| Compound | Symmetry | Case | Theory | Remark | Result |
|---|---|---|---|---|---|
| orthorhombic ruthenium cobalt nickel silicide (RuCo₃NiSi₁₀) | Imm2 | +3% biaxial strain in the (001) plane | GFN1-xTB (tight binding) | - | strain-induced change in total energy 12.54 meV/atom; mean biaxial stress (tension positive) 4.854 GPa |
| Co3Ag | Pmmm | +3% biaxial strain in the (001) plane | GGA-PBEsol | doubtful | strain-induced change in total energy 18.59 meV/atom |